Computed values

With DD-PBE0 on HSE06 geometries, we obtain for the Ga-S pair (Ga_{Si}–S_{O}) in α-quartz SiO2 (charge 0, spin 1/2, about C1 symmetry, nucleus: O with 1 Si at 1.59 Å and 1 Ga at 1.79 Å, 2.89 Å from the atom with the most spin) a Fermi contact hyperfine coupling a_iso of ¹⁷O of -14.5 MHz, an anisotropic ¹⁷O hyperfine coupling constant b (A∥ = a + 2b) of -5.80 MHz, a quadrupolar coupling constant χ of oxygen-17 of -4.76 MHz and a net unpaired spin inside the atomic Voronoi polyhedron of 0.033 electrons.
With LAK on r²SCAN geometries, we obtain for a Zn atom (bonded to 4 O; 3.25 Å from the defect) at interstitial H (charge +1; as a hydroxyl; nearest metals Ga at 2.4 Å, In at 2.6 Å, In at 2.8 Å, In at 2.9 Å and Zn at 3.2 Å) in amorphous phase of In-Ga-Zn-O with 10:1:1 cation stoichiometry (remark: such values missed their lab check; a learned potential made the glass; includes a lasting rearrangement of the glass) a nuclear quadrupole coupling constant C_Q of ⁶⁷Zn of 17.7 MHz.
With B2GP-PLYP-D3(BJ)//ωB97X-D3(BJ), we obtain for the gas-phase dissociative ionization e⁻ + Zr(SiMe3)(OMe)3 → Zr(SiMe3)(OMe)2⁺ (rearranged) + OCH3 + 2 e⁻ (remark: not checked against measurements) a thermodynamic threshold (T = 0 K) of 10.53 eV.
Calculations on Si/Sn co-doped orthorhombic Pbcn HfO2 with 6.25% Si and 6.25% Sn on the cation sites (fully relaxed, single Hf28Si2Sn2O64 SQS) with r²SCAN+rVV10 yield a mean net Bader charge of Si of 3.31 e, a mean net Bader charge of Hf of 2.74 e, a mean net Bader charge of Sn of 2.62 e and a mean net Bader charge of O of -1.38 e.
Calculations on a free-standing (011) film of 5 cation layers cut from polar orthorhombic (Pca21) HfO2 (polar axis c, bare) with HSE06 on r²SCAN+rVV10 geometries (remark: not checked against measurements; it may have no barrier to the lower form; only metastable) yield an E_vac(P+ face) − E_vac(P− face) of -1.65 eV.
With r²SCAN-D4//ωB97X-D3(BJ), we obtain for the product complex of the gas-phase ligand exchange MoOF4 + Al(C2H5)3 → MoO(C2H5)F3 + Al(C2H5)2F (singlet) (remark: not checked against measurements) a H(298 K) − ΣH(free reactants, 298 K) of -200.9 kJ mol⁻¹.
With HSE06-D3(BJ)//r²SCAN+rVV10, we obtain for the reaction N-AlMe2* + NH2 → N-AlMe(CH2)* + NH3 (hydrogen abstraction by a radical; following N-H* + AlMe3 → N-AlMe2* + CH4; the grafted Al is bonded to one N and one NH2 of the surface) on (10-10) surface of AlN with one NH2 group on each outermost aluminum atom and one hydrogen atom on each outermost nitrogen atom (slab area 0.93 nm² per cell) (remark: not checked against measurements) an energy of adsorption of the unreacted species (exothermic taken as negative) of -0.36 eV.
With HSE06, we obtain for C interstitial near the nitrided SiO2/4H-SiC interface on the polar (0001) and (000-1) faces (0.6 Å into the amorphous SiO2 from interface 2, the C face, (000-1), of 4H-SiC against nitrided SiO2, bonded to 1 N + 1 O + 1 Si at charge +2, bonded to 1 N + 1 O + 2 Si at charge -2) (remark: one site in one model; includes a wider rearrangement of the stack; this method missed its lab check) an effective correlation energy U (negative for negative-U behavior), charge state -1 of 0.61 eV.
Calculations on the reaction SnCl3* + H* → SnCl2* + HCl(g) (elimination from an adsorbed fragment; the group's Cl leaves with the other site's H) at two bonded surface atoms (Ge-SnCl3 and Ge-H) on H-covered Ge(110) surface, apart from the reacting sites (periodic surface cell, 1.36 nm²) with RPBE//r²SCAN+rVV10 (remark: not checked against measurements; the path's product lies well above the lowest) yield a ΔE to the non-interacting products (reaction energy) of 1.29 eV.
With r²SCAN+rVV10 with PBEsol's Born charges and ε∞, we obtain for a rutile TiO2 supercell (16 formula units) with 1 La and 1 Sb substituting for Ti atoms (stress-free P1 phase, most stable arrangement tested, ideal rutile frame with a ≤ b, single-domain state at fixed strain and 0 K) (remark: this method missed its lab check; the rutile cell is partly reconstructed; the rutile cell can't hold a distortion that may lower it; functionals disagree over twofold along one direction; the cell is polar, so this may be a frozen ferroelectric's response; undoped rutile TiO2 comes out much too soft) a lowest principal value of the static dielectric constant κ of 75.1, an intermediate principal static dielectric constant of 118 and a largest eigenvalue of the static dielectric tensor of 150.
Calculations on the elementary step SiH3Cl* → SiH2Cl* + H* on the Si termination of tetragonal WSi2(112) at 16.9 nm⁻² F precoverage (cell cross-section 1.24 nm^2) with rev-vdW-DF2 (remark: the layer has a lower arrangement that the search missed; the barrier may be too high, as the path starts above the reactants' lowest state; the surface itself rearranges; the layer rearranges into a higher form than its reference, and a lower one may exist; may include a further rebuilding of the surface) yield a breaking Si-H bond distance at the TS of 2.11 Å, an absolute value of the transition-state imaginary frequency, frozen slab of 813 cm-1, a q_ads(TS), net Bader charge of -0.20 e and a zero-point energy correction to the forward activation energy of -0.03 eV.
Calculations on one O atom on free-standing monolayer 1H-MoS2 with two S vacancies, one in each face and as close as they can be with r²SCAN+rVV10 (remark: barely checked against measurements) yield an energy released on binding the free atom at its most stable site of 7.10 eV, an adsorption energy referenced to ½ O2, at the deepest site of -4.30 eV and an energy of the most stable site referenced to the pristine-sheet adatom of -3.72 eV.